Calculated properties

crystal & space group & case & theory & remark & defect formation energy at mid-gap [eV] & stable charge state q at midgap E$_F$ [e] \\
\hline
zirconium(IV) oxide & Pca2$_1$ & Ba$_{Zr}$ center, with the pure elements as reservoirs & rev-vdW-DF2 with HSE06 band edges & not converged with the cell's size; not checked against measurements & 5.15 & -2 \\